Calculated properties

| crystal | space group | system | functional | remark | result | experiment |
|---|---|---|---|---|---|---|
| Nb₂Ti₇ | P6̄m2, no. 187 | -1.6% uniaxial strain along [0001] | GGA-PBE | - | atomic volume 17 A^3/atom | - |
| Zr₅C₂N₃ | C2/m, no. 12 | - | GGA-PBEsol | - | DOS near EF (about ±0.2 eV) 0.275 states/eV per atom | - |
| rock salt GaN | - | +0.8% uniaxial strain along [111] | PW91 | - | CBM effective mass 0.22 mₑ | unstrained GaN (wurtzite, P63mc): electron mass = 0.2 m_e (300 K) |
| ordered Mg₀.₇₅Hg₀.₂₅ | Pm3̄m, no. 221 | - | GGA-PBEsol | doubtful | average vF 10.04 10⁵ m/s | - |
| ordered Cd₀.₅Zn₀.₅S | R3m, no. 160 | - | GGA-PBEsol | doubtful | polarization-averaged long-wavelength refractive index 2.510 | - |
| GeBiSbS₄ | Cm, no. 8 | - | PBE0@PBE | - | calculated min. direct gap 0.846 eV | - |
| In₃PAsSb | Cm, no. 8 | +2.25% biaxial strain in the (001) plane | GGA-PBE | - | cell parameter a 15.01 Å; unit cell dimension b 4.523 Å; unit-cell edge length c 6.144 Å; crystallographic density Dx 5.044 g/cc; average nearest-neighbor distance ⟨dNN⟩ 2.670 Å; minimum distance from As to its nearest neighbors 2.689 Å | - |
| Sn2SeTe3 | Pm | on the lattice of Pt2SeTe3 | PW91 | - | DOS near EF (about ±0.2 eV) 0.441 states/eV per atom | - |
| TiAs | Fm3̄m, no. 225 | -1.5% biaxial strain in the (001) plane | PET-OMat-S (machine-learned potential) | - | atomic volume 17 A^3/atom | - |
| NiSbS | P213 | +2.4% biaxial strain in the (001) plane, other dimensions held | GGA-PBEsol | - | average nearest-neighbor distance ⟨dNN⟩ 2.416 Å; minimum distance from S to its nearest neighbors 2.346 Å; maximum first-shell S–neighbour separation r_max 2.572 Å | - |
| Cs2MnCoI6 | P-3m1 | - | GGA-PBEsol | doubtful: it includes the strain energy of another functional's geometry | ΔHf -1.0 eV atom⁻¹ | - |
| Cd₂Co₃Fe₃C₂ | P4mm, no. 99 | - | PET-OMat-S (machine-learned potential) | - | lowest zone-center optical phonon frequency (negative if imaginary) 107.0 1/cm | - |
| chalcopyrite InCuSe₂ | - | +0.75% shear strain between [100] and [001] | HSE | - | calculated min. direct gap 0.757 eV | unstrained InCuSe2 (chalcopyrite, I-42d): band gap = 0.99 eV |
| Ni4Si3Ge | Pm | -0.75% biaxial strain in the (001) plane | GGA-PBE | - | cell parameter a 5.171 Å; unit cell dimension b 3.383 Å; unit-cell edge length c 5.726 Å; crystallographic density Dx 6.492 g/cc; average nearest-neighbor distance ⟨dNN⟩ 2.298 Å; minimum distance from Si to its nearest neighbors 2.276 Å | - |
| LaF₃ | P6₃/m, no. 176 | - | GGA-PBE | - | crystallographic density Dx 4.839 g/cc; average nearest-neighbor distance ⟨dNN⟩ 2.429 Å; cell parameter a 6.308 Å; unit-cell edge length c 3.902 Å; mean distance d_avg of the 11 nearest atoms from the F site 2.788 Å | LaF3 (P-3c1): density = 5.94 g/cm³ (given as specific gravity) |
| MoNbSe₂Te₂ | P3m1, no. 156 | - | PBE+D3(BJ) | - | DOS near EF (about ±0.2 eV) 0.576 states/eV per atom | - |
| YSc | R3̄m, no. 166 | - | GGA-PBEsol | - | DOS near EF (about ±0.2 eV) 1.582 states/eV per atom; average vF 2.768 10⁵ m/s | - |
| PbAl2GeO6 | P-3m1 | - | HSE | - | calculated band gap 0.0 eV | - |
| Co₉S₈ | Fm3̄m, no. 225 | +2% biaxial strain in the (001) plane | WC | - | DOS near EF (about ±0.4 eV) 0.458 states/eV per atom | - |
| CuPt₂Co₅ | P3m1, no. 156 | - | r²SCAN | - | DOS near EF (about ±0.2 eV) 0.752 states/eV per atom; degree of spin polarisation around EF -62.10 %; highest spin magnetic moment among all atomic sites 2.061 Bohr magnetons | - |
| NbLuS₄ | I4̄m2, no. 119 | - | GGA-PBE | - | atomic volume 24 A^3/atom | - |
| ZnMgHg₂Cd₆Te₁₀ | Pm, no. 6 | +2% biaxial strain in the (001) plane, other dimensions held | GGA-PBE | - | calculated band gap 0.2 eV | - |
| CuPt-ordered InP₀.₅As₀.₅ | - | -1% uniaxial strain along [0001] | PBE+D3(BJ) | without LO-TO splitting | highest optical phonon frequency at Γ 306 1/cm | - |
| ordered Ga₀.₂₅Al₀.₇₅N | Cm, no. 8 | +1.2% biaxial strain in the (001) plane | PET-OMat-S+D3(BJ) (machine-learned potential) | - | atomic volume 11 A^3/atom | - |
| SnZrS₄ | - | freestanding sheet | LDA | - | E_vac − E_CBM 6.5 eV | - |
| ScBiFe2O6 | R3 | -4.5% biaxial strain in the (0001) plane | LDA | doubtful: the run may have ended in a false, metastable or unconverged electronic or spin state | DOS near EF (about ±0.2 eV) 0.590 states/eV per atom; degree of spin polarisation around EF -54.01 %; highest spin magnetic moment among all atomic sites 3.121 Bohr magnetons; total energy per atom referenced to zero strain 44.82 meV per atom; mean in-plane stress (negative in compression) -15.15 GPa | - |
| NbTa₂K₃O₉ | P4/mmm, no. 123 | - | GGA-PBE | - | calculated band gap 1.6 eV | - |
| Na₆GeSe | P6̄m2, no. 187 | - | LDA | - | DOS near EF (about ±0.2 eV) 0.272 states/eV per atom | - |
| PbSi₇C₈ | P3m1, no. 156 | - | r²SCAN | - | crystallographic density Dx 4.633 g/cc; average nearest-neighbor distance ⟨dNN⟩ 1.898 Å; cell parameter a 3.150 Å; unit-cell edge length c 20.85 Å; mean distance d_avg of the 4 nearest atoms from the Pb site 2.163 Å | - |
| Hf₂N₂S | P3̄m1, no. 164 | - | r²SCAN | - | atomic volume 14 A^3/atom | - |
| Ga₃InNAs₃ | Pmm2, no. 25 | - | GGA-PBE | - | ΔHf -0.2 eV atom⁻¹ | - |
| WSnO₅ | Pm, no. 6 | - | PET-OMat-S (machine-learned potential) | - | bulk modulus B0 116 GPa | - |